Q: What does HSE06 ΔSCF on r²SCAN+rVV10 geometries give for an N atom (in C6H18HfN3; bonded to 2 C and Hf; one of 2 alike) of the adsorbed product of the step N-Hf(NEtMe)3* + NH3 → N-Hf(NH2)(NEtMe)2* + HNEtMe (earlier: Hf(NEtMe)4 binds at N-H and loses NEtMe as HNEtMe) on NH₂/NH-terminated β-Si₃N₄(0001) with 6.0 NH₂ nm⁻² and 6.0 NH nm⁻² (surface concentration Γ = 0.67 nm⁻²) (remark: not checked against measurements; the product may have lower forms)?
A: The change in N 1s binding energy from its value for N bonded to 2 C and one Hf in tetrakis(ethylmethylamido)hafnium(IV) vapour is -1.71 eV.

Task: estimate the RPBE on r²SCAN geometries result for an Li atom occupying an Ta site in amorphous Ta₅₀Si₂₀N₃₀ (arithmetic mean over sites) (remark: not checked against measurements; a learned potential made the glass; some hops end in hardly any well; only 2 sites gave a value; sites were chosen for an easy hop of the host's atom).
Answer: activation barrier for a jump into an adjacent vacant Ta site 0.26 eV and vacancy-mechanism activation energy referenced to Ta self-diffusion, ΔEm − Eb with Eb positive for attraction -1.39 eV